Calculated properties

r2SCAN meta-GGA predicts that an orthorhombic CrF₈Mn₂Sr(100) slab in Cmmm (7.0 Å slab) (remark: not the ground state) has a conduction band minimum below the vacuum level of 3.09 eV.